Computed values

crystal, space group, case, functional, result
Bi2TmO4I, P4/mmm, -, GGA-PBEsol, average DOS within approximately ±0.2 eV of the Fermi level 0.823 states/eV per atom; DOS spin polarization near E_F -99.96 %; highest spin magnetic moment among all atomic sites 1.816 Bohr magnetons
WTa2Ti, P4/mmm, with the lattice vectors of TiTa2Cr, LDA, average DOS within approximately ±0.2 eV of the Fermi level 1.256 states/eV per atom; mean magnitude of the group velocity on the Fermi surface 4.467 10⁵ m/s
CdPdMgBa, R3m, -, optB86b-vdW, average DOS within approximately ±0.2 eV of the Fermi level 0.602 states/eV per atom; mean magnitude of the group velocity on the Fermi surface 5.137 10⁵ m/s
GaBiSeTe2, R-3m, -, r²SCAN+rVV10, average DOS within approximately ±0.2 eV of the Fermi level 0.047 states/eV per atom